formula; symmetry; system; method; result
AcAl2; Fd-3m; -; DFT-r2SCAN; volume 24 Å³/atom
Hf3Ta2Si3B; P63/mcm; (0001) surface; DFT-r2SCAN; work function 3.8 eV
CsLu3N6Zr2; P-3m1, #164; -; DFT-r2SCAN; "density 8.84 g/cm³; energy above competing phases -3 meV/atom; cohesive energy 6.24 eV/atom"
Cd2Na3O6Sb; Fddd, #70; -; DFT-r2SCAN; "density 5.68 g/cm³; energy above competing phases -35 meV/atom; cohesive energy 3.75 eV/atom"